Task: estimate the ωB97M-V//r²SCAN+rVV10 with a CCSD(T) cluster correction result for the etch step (*O)2SiF2 + Cl2(g) → (*O)SiClF2 + *OCl (Cl2 breaking the Si-O back bond; once the site has reacted with 1 HF) on amorphous SiO2 (4.1 F nm⁻²) (at a site where one Si atom starts bonded to F at 1.56, F at 1.57, O at 1.60, O at 1.60 Å, 1.45 nm² cell) (remark: r2SCAN+rVV10 missed its lab check on barriers; a lower path may exist; one patch of a glass that a learned potential made; one site of one small amorphous model; the surface is metastable, as it has a lower form).
Answer: activation barrier (from the adsorbed state) 3.78 eV, transition-state energy (relative to the separated reactants) 3.49 eV, reverse barrier 2.13 eV and overall barrier (largest rise from any state to a later one) 3.78 eV

Task: estimate the RPBE//r²SCAN+rVV10 result for the reaction O-H* + AlMe3 → O-AlMe2* + CH4 (first ligand exchange) on Si(111), with one OH on each top Si atom (1.15 nm² cell) (remark: r2SCAN+rVV10 missed its lab check on barriers).
Answer: activation barrier (from the adsorbed state) 0.30 eV, transition-state energy (relative to the separated reactants) 0.30 eV and reverse barrier (from the adsorbed products) 1.62 eV